Computed values

| compound | system | theory | result |
|---|---|---|---|
| gaseous CaCl2 | name: calcium dichloride | ωB97X-D3(BJ) | Hirshfeld atomic charge of Ca 0.88 e; Hirshfeld partial charge on each chlorine atom -0.44 e |
| gaseous CaI2⁺ | doublet, rearranged, cation of: calcium diiodide | ωB97X-D3(BJ) | Hirshfeld atomic charge of Ca 1.00 e; Hirshfeld partial charge on each iodine atom 0.00 e; Hirshfeld ρ_s(Ca) 0.01; Hirshfeld atomic spin population of each I 0.49 |